{"formula": "non-crystalline HfO2 with 6.7 surface OH groups per square nanometer", "case": "reaction GeCl4 → GeCl3* + Cl*, A = 1.19 nm², P = 10 Pa", "xc": "transition-state theory on r²SCAN+rVV10", "remark": "this method missed its lab check on sticking probabilities; a higher saddle may lie on the way; a lower path may exist; one patch of a glass that a learned potential made; the product can fall back, so it assumes a further step that takes 1 s; with estimated vibrations", "log10 of net reaction events per site per second at 150 °C, disregarding competing reactions": 2.1, "log10 of net reaction events per site per second at 250 °C, disregarding competing reactions": 0.0, "log10 of net reaction events per site per second at 350 °C, disregarding competing reactions": -2.2, "log10 of net reaction events per site per second at 450 °C, disregarding competing reactions": -3.9}
{"formula": "bare Cu(111) surface", "case": "reaction HfCp(OMe)3 → Hf(C5H5)(OMe)2* + OMe* (HfCp(OMe)3 = (cyclopentadienyl)trimethoxohafnium) at a full inhibitor layer of butanethiol (bound by BuSH → C4H9S* + ½ H2; 6.1 per nm²), 1.48 nm² of surface per supercell", "xc": "r²SCAN+rVV10", "remark": "not checked against measurements; a surface atom is drawn up, over an unknown barrier; from a constrained structure, not a true saddle", "ΔE‡ relative to the separated reactants [eV]": 3.71, "energy barrier with respect to the adsorbed state [eV]": 4.13, "E_TS(inhibited) − E_TS(uninhibited), each at its best site [eV]": 4.46}
{"formula": "bare W(110) surface", "case": "reaction MoCl5 → MoCl4* + Cl* at a full inhibitor layer of octylphosphonic acid (bound by OctPO3H2 → PC8H18O3* + ½ H2; 5.4 per nm²), 1.48 nm² of surface per supercell", "xc": "r²SCAN+rVV10", "remark": "not checked against measurements; an inhibitor lifts off the surface, over an unknown barrier; from a constrained structure, not a true saddle; includes a rearrangement of the surface; the inhibitors move aside, over an unknown barrier; the top may be a constrained point on the way into the layer", "ΔE‡ relative to the separated reactants [eV]": 0.49, "E_TS(inhibited) − E_TS(uninhibited), each at its best site [eV]": 7.25}
{"formula": "Ru(chd)(CO)3-dosed a-Al2O3, 7.2 OH/nm², i.e. Ru(chd)(CO)3 → Ru(chd)(CO)2* + CO", "case": "reaction Ru(chd)(CO)2* + H2 → Ru(chd)(CO)2(H2) (which leaves the surface), A = 1.11 nm², P = 10 Pa", "xc": "transition-state theory on r²SCAN+rVV10", "remark": "not checked against measurements; one patch of a glass that a learned potential made; the saddle may be that of another motion; the slab has a lower form", "log10 of net reaction events per site per second at 150 °C, disregarding competing reactions": -4.0, "log10 of net reaction events per site per second at 250 °C, disregarding competing reactions": -2.4, "log10 of net reaction events per site per second at 350 °C, disregarding competing reactions": -1.3, "log10 of net reaction events per site per second at 450 °C, disregarding competing reactions": -0.5}
{"formula": "amorphous MoO3 with 4.1 OH per nm² (a model of molybdenum's native oxide)", "case": "dimethylbis(methylcyclopentadienyl)hafnium adsorbed, 1.46 nm² cell, gas at 10 Pa", "xc": "transition-state theory on r²SCAN+rVV10", "remark": "not checked against measurements; one patch of a glass that a learned potential made", "base-10 logarithm of the equilibrium fractional coverage of the intact adsorbate at 250 °C, without reactions": -5.0}
{"formula": "amorphous Si3N4 with F and NH surface densities of 4.3 and 4.3 nm⁻², respectively", "case": "reaction Ru(EtCp)2 → Ru(EtCp)* + EtCp* (opening one of the surface's Si-N bonds; Ru(EtCp)2 = bis(ethylcyclopentadienyl)ruthenium), 1.16 nm² of surface per supercell", "xc": "ωB97M-V//r²SCAN+rVV10", "remark": "r2SCAN+rVV10 missed its lab check on barriers; its edge-sharing tetrahedra may be unusually reactive; one patch of a glass that a learned potential made; the slab has a lower form", "ΔE‡ relative to the separated reactants [eV]": 2.17}
{"formula": "hydroxylated monoclinic ZrO2(-111), with 4.5 bridging OH per nm², carrying the product of O-H* + Ru(cymene)(chd) → O-Ru(cymene)(chd·H)*", "case": "reaction Ru(cymene)(chd·H)* + H2 → RuH(cymene)* + chd·H2, 1.33 nm² of surface per supercell", "xc": "HSE06-D3(BJ)//r²SCAN+rVV10", "remark": "not checked against measurements", "energy of the adsorbed products relative to the separated reactants [eV]": 0.26, "net reaction energy with reactants and products at infinite separation [eV]": 1.32, "desorption energy E_des of the gas-phase product [eV]": 1.05}
{"formula": "Si0.5Ge0.5(100), with OH on each dimer's Si and H on its Ge, on alternate sides of the row", "case": "HfCl4 adsorbed on a full inhibitor layer of (dimethylamino)trimethylsilane (bound by SiMe3(NMe2) + H* → SiC3H9* + C2H7N; 3.3 per nm²), less one molecule per cell,, 1.22 nm² cell", "xc": "transition-state theory on HSE06-D3(BJ)//r²SCAN+rVV10", "remark": "not checked against measurements; one random arrangement of the alloy; with estimated vibrations", "Arrhenius desorption activation energy of the intact molecule at 250 °C [eV]": 1.26, "log10 of the molecular desorption rate constant in s⁻¹ at 150 °C": 2.8, "log10 of the molecular desorption rate constant in s⁻¹ at 250 °C": 5.7, "log10 of the molecular desorption rate constant in s⁻¹ at 350 °C": 7.7}
{"formula": "amorphous SiO2 with 4.1 OH per nm²", "case": "triisobutylaluminium adsorbed on a full inhibitor layer of (dimethylamino)trimethylsilane (bound by SiMe3(NMe2) + H* → SiC3H9* + C2H7N; 2.8 per nm²), 1.45 nm² cell", "xc": "optB88-vdW//r²SCAN+rVV10", "remark": "not checked against measurements; one patch of a glass that a learned potential made; the slab has a lower form", "molecular adsorption energy (negative if bound) [eV]": -1.01}
{"formula": "Si(100) (2×1) reconstructed surface with every dimer atom capped by one H", "case": "reaction C4H10O3P* + H2 → BuPO3H2 + H* at a full inhibitor layer of butylphosphonic acid (bound by BuPO3H2 + H* → PC4H10O3* + H2; 5.1 per nm²), A = 1.18 nm², P = 10 Pa", "xc": "transition-state theory on r²SCAN+rVV10", "remark": "this method missed its lab check on layers' densities and losses; an upper limit; from a constrained structure, not a true saddle; with estimated vibrations", "Arrhenius activation energy referenced to the adsorbed state at 250 °C [eV]": 2.66, "log10 of the frequency factor for reaction of the adsorbed molecule in s⁻¹ at 250 °C": 10.9, "log k (base 10, k in s⁻¹) for the surface reaction from the adsorbed state at 250 °C": -14.7, "log10 of the reactive sticking coefficient at 250 °C": -27.1}
{"formula": "disordered RuO2 layer on Ru(0001), with 3.8 OH per nm² (a model of ruthenium's native oxide)", "case": "reaction O-H* + Ru(tmm)(CO)3 → O-Ru(CO)3(tmm·H)* (Ru(tmm)(CO)3 = tricarbonyl(trimethylenemethane)ruthenium) at a full inhibitor layer of pyridine (bound by pyridine → pyridine*; 1.9 per nm²), 1.57 nm² cell, gas at 10 Pa", "xc": "transition-state theory on optB88-vdW//r²SCAN+rVV10", "remark": "not checked against measurements; its electronic state is in doubt; one patch of a glass that a learned potential made; the product can fall back, so it assumes a further step that takes 1 s; the reference layer relaxed to a lower form; with estimated vibrations", "log10 of net reaction events per site per second at 150 °C, disregarding competing reactions": -5.5, "log10 of net reaction events per site per second at 250 °C, disregarding competing reactions": -6.6, "log10 of net reaction events per site per second at 350 °C, disregarding competing reactions": -7.7}
{"formula": "Mo(110), with half a layer of O in threefold hollows (2×1)", "case": "reaction [C4H9S]* + MoCl5 → Cl* + [C4H9S]MoCl4 at a full inhibitor layer of butanethiol (bound by BuSH → C4H9S* + ½ H2; 5.0 per nm²), 1.82 nm² cell", "xc": "optB88-vdW//r²SCAN+rVV10", "remark": "not checked against measurements; an unconfirmed saddle; the adsorbed precursor is ionized, so this holds only at about one per cell", "energy barrier with respect to the adsorbed state [eV]": 1.64}
{"formula": "TiN(111), with a full layer of F in the places of the next N", "case": "reaction MoOCl4 → MoCl4* + O* (in which further bonds part too), 0.93 nm² cell", "xc": "RPBE//r²SCAN+rVV10", "remark": "r2SCAN+rVV10 missed its lab check on barriers; a structure isn't fully relaxed; its electronic state is in doubt; other bonds change too; the path was followed in a higher electronic state; the saddle may be that of another motion", "ΔE‡ relative to the separated reactants [eV]": 1.02, "largest barrier from any local minimum along the path [eV]": 1.83}
{"formula": "bare Ru(0001) surface", "case": "reaction CoCp2 → C10H9Co* + H* (by C-H scission; CoCp2 = bis(cyclopentadienyl)cobalt) at a full inhibitor layer of (dimethylamino)trimethylsilane (bound by SiMe3(NMe2) → SiC5H14N* + ½ H2; 1.9 per nm²), less one molecule per cell,, A = 1.57 nm², P = 10 Pa", "xc": "transition-state theory on rev-vdW-DF2//r²SCAN+rVV10", "remark": "not checked against measurements; an unconfirmed saddle; with estimated vibrations", "Arrhenius activation energy referenced to the adsorbed state at 250 °C [eV]": 0.26, "log k (base 10, k in s⁻¹) for the surface reaction from the adsorbed state at 250 °C": 10.6, "log10 of the reverse rate constant in s⁻¹ at 250 °C": 6.6, "log10 of the reactive sticking coefficient at 250 °C": 0.0}
{"formula": "native cobalt oxide, modelled as wurtzite CoO(0001) with 5.7 bridging OH/nm²", "case": "reaction O-H* + Ru(EtCp)2 → O-Ru(EtCp)* + EtCpH (Ru(EtCp)2 = bis(ethylcyclopentadienyl)ruthenium) at a full inhibitor layer of 3-hexyne (bound by hexyne + H* → C6H11*; 2.8 per nm²), A = 1.40 nm², P = 10 Pa", "xc": "transition-state theory on optB88-vdW//r²SCAN+rVV10", "remark": "not checked against measurements; from a constrained structure, not a true saddle; the final products' energy is unknown; this method nearly closes the oxide's gap; with estimated vibrations", "log10 of net reaction events per site per second at 150 °C, disregarding competing reactions": -72.6, "log10 of net reaction events per site per second at 250 °C, disregarding competing reactions": -58.9, "log10 of net reaction events per site per second at 350 °C, disregarding competing reactions": -49.6}